Computed values

HSE06 on r²SCAN geometries gives an O atom (bonded to 3 In and 1 Ga; 3.54 Å from the defect) at an O vacancy holding two H (charge +2; as one H on metal and a hydroxyl; the missing O was bonded to 4 In; nearest metals In at 2.1 Å, In at 2.2 Å, In at 2.3 Å, In at 2.3 Å and In at 3.4 Å) in amorphous indium gallium zinc oxide with an atomic ratio of In:Ga:Zn = 10:1:1 (remark: such values missed their lab check; a learned potential made the glass) a ¹⁷O quadrupolar coupling constant C_Q of 2.82 MHz. r2SCAN predicts that an O atom (bonded to 2 In and 1 Ga at 1.83 to 2.25 Å) in a-InGaZnO4 (quenched structure 3, no defects) (remark: such values missed their lab check; a learned potential made the glass) has a ¹⁷O quadrupolar coupling constant C_Q of 3.33 MHz and a ηQ of 0.66. r²SCAN with semicore states gives an O atom (bonded to 3 Ga at 1.85 to 1.98 Å) in a-Ga2O3 (quenched structure 1, no defects) (remark: such values missed their lab check; a learned potential made the glass) a ¹⁷O quadrupolar coupling constant C_Q of -4.76 MHz. HSE06 on r²SCAN geometries predicts that an O atom (bonded to 4 In at 2.10 to 2.40 Å) in amorphous indium gallium zinc oxide with an atomic ratio of In:Ga:Zn = 3:1:2 (quenched structure 7, no defects) (remark: such values missed their lab check; a learned potential made the glass) has a ¹⁷O quadrupolar coupling constant C_Q of -1.77 MHz. LAK on r²SCAN geometries gives an O atom (bonded to 1 Ga and 3 Zn; to 1 Ga and 2 Zn without the defect; 2.38 Å from the defect) at interstitial H (charge -1; as H on metal; nearest metals Zn at 1.7 Å, Ga at 1.7 Å, Zn at 2.8 Å, Zn at 2.9 Å and Ga at 3.1 Å) in amorphous indium gallium zinc oxide with an atomic ratio of In:Ga:Zn = 5:1:3 (remark: such values missed their lab check; a learned potential made the glass; usually not the lowest form at this charge; includes a lasting rearrangement of the glass; the sign means little, as η is near 1) a ¹⁷O quadrupolar coupling constant C_Q of 1.61 MHz. r2SCAN predicts that an O atom (bonded to 1 In and 3 Zn at 1.95 to 2.23 Å) in amorphous indium gallium zinc oxide with an atomic ratio of In:Ga:Zn = 1:1:4 (quenched structure 3, no defects) (remark: such values missed their lab check; a learned potential made the glass) has a ¹⁷O quadrupolar coupling constant C_Q of -2.10 MHz and a ηQ of 0.40. LAK on r²SCAN geometries gives an O atom (bonded to 3 In and 1 Ga; 3.12 Å from the defect) at interstitial H (charge -1; as a hydroxyl; nearest metals In at 2.7 Å, In at 2.7 Å, In at 2.9 Å, In at 3.0 Å and Ga at 3.0 Å) in amorphous In-Ga-Zn oxide (In:Ga:Zn = 3:1:1) (remark: such values missed their lab check; a learned potential made the glass; metals trap two of the electrons, and in HSE06 such forms are almost never as stable as charge +1; the sign means little, as η is near 1) a ¹⁷O quadrupolar coupling constant C_Q of -1.23 MHz. HSE06 on r²SCAN geometries predicts that an O atom (of a hydroxyl; neighbours In at 2.21 Å (which has 5 O), In at 2.22 Å (5 O), In at 2.28 Å (5 O); H at 0.972 Å; 0.97 Å from the defect) at an O vacancy holding two H (charge +2; as one H on metal and a hydroxyl; the missing O was bonded to 4 In; nearest metals In at 2.1 Å, In at 2.5 Å, In at 2.8 Å, In at 2.9 Å and In at 3.5 Å) in amorphous In2O3 (remark: such values missed their lab check; a learned potential made the glass) has a ¹⁷O quadrupolar coupling constant C_Q of -5.87 MHz and a ηQ of 0.02. HSE06 on r²SCAN geometries predicts that an O atom (bonded to 2 Ga and 1 Zn; to 1 In, 2 Ga and 1 Zn without the defect; 3.96 Å from the defect) at interstitial H (charge -1; as a hydroxyl; nearest metals Zn at 2.3 Å, Zn at 2.4 Å, In at 2.5 Å, Zn at 2.8 Å and Zn at 3.1 Å) in amorphous In-Ga-Zn oxide (In:Ga:Zn = 1:1:2) (remark: such values missed their lab check; a learned potential made the glass; metals trap two of the electrons, and in HSE06 such forms are almost never as stable as charge +1) has a ¹⁷O quadrupolar coupling constant C_Q of 4.86 MHz. HSE06 on r²SCAN geometries predicts that an O atom (bonded to 2 In and 2 Zn at 1.93 to 2.38 Å) in amorphous indium gallium zinc oxide with an atomic ratio of In:Ga:Zn = 4:2:3 (quenched structure 1, no defects) (remark: such values missed their lab check; a learned potential made the glass) has a ¹⁷O quadrupolar coupling constant C_Q of 2.15 MHz. HSE06 on r²SCAN geometries predicts that an O atom (bonded to 4 Zn; 2.92 Å from the defect) at interstitial H (charge -1; as H on metal; nearest metals Zn at 1.7 Å, Zn at 1.7 Å, Zn at 2.5 Å, Zn at 2.7 Å and Zn at 2.8 Å) in indium zinc oxide (amorphous, 1 In per 3 Zn) (remark: such values missed their lab check; a learned potential made the glass; usually not the lowest form at this charge) has a ¹⁷O quadrupolar coupling constant C_Q of 3.26 MHz. r²SCAN with semicore states predicts that an O atom (bonded to 1 In and 2 Ga at 1.84 to 2.16 Å) in amorphous indium gallium zinc oxide with an atomic ratio of In:Ga:Zn = 2:3:1 (quenched structure 1, no defects) (remark: such values missed their lab check; a learned potential made the glass) has a ¹⁷O quadrupolar coupling constant C_Q of 4.75 MHz.